Calculated properties

formula  case  theory  remark  harmonic vibrational frequency [cm⁻¹]
(101) surface of α-cristobalite SiO2 with 4.9 Q³ silanols/nm²  band of the bend of OH bonded to Ru (one mode per cell) at the reacting site after the step O-Ru(C5H5)* + H2O → O-Ru(OH)* + CpH (earlier: RuCp2 binds at O-H and loses Cp as CpH), cell area 1.6 nm²  r2SCAN+rVV10  such values missed their lab check in r2SCAN+rVV10; the product may have lower forms  876